Computed values

formula; case; theory; remark; result
an O vacancy near the interface of amorphous HfO2 on amorphous In3GaZn2O8; 2.9 Å into the amorphous In3GaZn2O8 from interface 1, at a site bonded to 2 Ga + 2 In, Fermi level at the VBM of amorphous In3GaZn2O8, against O2 molecules; r2SCAN; "one site in one model; includes a wider rearrangement of the stack; not converged with the cell's size; a lower structure may be missing; not checked against measurements"; ΔEf, charge state +2 0.35 eV
Al(acac) adsorbed on Al/Co-terminated CoAl(110); acac: acetylacetonate; rev-vdW-DF2; this method missed its lab check; reaction energy to form it from solid aluminum and gaseous CH₄, H₂O and H₂ 2.04 eV
RhCl adsorbed on Rh(111); -; optB88-vdW//rev-vdW-DF2; the same calculation in rev-vdW-DF2 missed its lab check; formation energy, ΔE_form, using solid Rh, HCl gas and H₂ gas as references 0.12 eV
CCCCO on Ru(101̄1); -; RPBE//rev-vdW-DF2; the same calculation in rev-vdW-DF2 missed its lab check; formation energy (gas-phase references: CH₄, H₂O, H₂) 6.57 eV
Mo(NH2)(OH) adsorbed on Mo/N-terminated β-Mo2N(001); -; r2SCAN+rVV10//rev-vdW-DF2; "the same calculation in rev-vdW-DF2 missed its lab check; the program warned about an electronic state"; reaction energy to form it from solid molybdenum and gaseous NH₃, H₂O and H₂ -1.65 eV
Mo(CO)₃* on the Si-terminated hexagonal MoSi₂(101̄1) surface; -; r2SCAN+rVV10//rev-vdW-DF2; the same calculation in rev-vdW-DF2 missed its lab check; reaction energy to form it from solid molybdenum and gaseous CH₄, H₂O and H₂ 4.58 eV
O vacancy near the interface of orthorhombic Hf₀.₅Zr₀.₅O₂(100) on amorphous SiO₂; 5.7 Å into the amorphous SiO2 from interface 1, at a site bonded to 2 Si, Fermi level at the VBM of orthorhombic Hf0.5Zr0.5O2, against O2 molecules; HISS; "one site in one model; includes a wider rearrangement of the stack; not converged with the cell's size; not checked against measurements"; "ΔEf, charge state +2 -1.81 eV; ΔEf, charge state +1 2.16 eV"
Mo(NO) on Mo(321); -; optB88-vdW//rev-vdW-DF2; "the same calculation in rev-vdW-DF2 missed its lab check; a ligand is bound by another atom than usual; some starts fell apart, so it may be short-lived"; reaction energy to form it from solid molybdenum and gaseous NH₃, H₂O and H₂ 0.78 eV